Calculated properties

We ran r2SCAN on CoGa2Rh [P4/mmm] and found that its ħω_p (intraband, unscreened) is 4.10 eV, its energy of the lowest plasmon mode is 18.45 eV, its solar absorptivity of the opaque material is 47 %, its visible light transmittance of a 10 nm film is 29 % and its mean interband ε″ (800–2500 nm) is 27.